Calculated properties

Q: What does r²SCAN+U give for Ba2V(BO3)2 (C2/m) (at 300 K)?
A: The median phonon mean free path for heat conduction is 12 nm, the median v_g (heat carriers) is 2.5 km s⁻¹ and the median phonon lifetime (heat-carrying modes) is 4.5 ps.

Task: estimate the DFT-r2SCAN result for Rb2PtI6O18 (R-3) (at T = 600 K).
Answer: median phonon mean free path for heat conduction 7.0 nm, median v_g (heat carriers) 1.8 km s⁻¹ and median phonon lifetime (heat-carrying modes) 3.6 ps

Q: What does r²SCAN+U give for SrVO3 (P-1) (at 600 K)?
A: The median phonon mean free path for heat conduction is 2.6 nm, the median v_g (heat carriers) is 2.6 km s⁻¹ and the median phonon lifetime (heat-carrying modes) is 0.87 ps.

Task: estimate the DFT-r2SCAN result for copper molybdenum oxide (Cu2MoO5) (C2/m) (at T = 300 K).
Answer: median phonon mean free path for heat conduction 11 nm, median v_g (heat carriers) 2.5 km s⁻¹ and median phonon lifetime (heat-carrying modes) 4.2 ps

Task: estimate the DFT-r2SCAN result for yttrium oxyorthogermanate (Pnma) (at T = 300 K).
Answer: median phonon mean free path for heat conduction 76 nm, median v_g (heat carriers) 3.6 km s⁻¹ and median phonon lifetime (heat-carrying modes) 20 ps